Simulation summary

α-cristobalite SiO2(101) with 4.9 single silanols per nm², reaction O-H* + La(iPrCp)3 → O-La(iPrCp)2* + iPrCpH (first ligand exchange), 1.63 nm² cell by rev-vdW-DF2//r2SCAN+rVV10 (remark: not checked against measurements) → binding energy of the reactant to the surface (negative if bound) -1.58 eV, reaction energy with reactants and products at infinite separation -0.35 eV, reaction energy from separated reactants to separated products at the most favorable site found -1.02 eV, energy of reaction with all products still adsorbed, relative to the isolated reactants -1.51 eV, energy of desorption of the volatile reaction product 1.16 eV
HfO2 [Pca21], C on O's site next to Sr on Hf's site, charge +1, at a 3-fold site of O, C1 symmetry, local vibrational mode: the 2nd highest of 2, an asymmetric O-C-O stretch by DFT (r2SCAN) (remark: its lab check passed, but had no case like this) → harm. freq. 976 cm-1, ω_harm (¹²C → ¹³C at the defect's C) 951 cm-1, ω_harm (¹⁶O→¹⁸O, one O at 1.42 Å from defect C) 962 cm-1